DFT results

Compound  Symmetry  Functional  Enthalpy of formation [eV/atom]
tetragonal RuYLa2Ba  No. 123  MACE-MPA-0 (machine-learned potential)  -0.1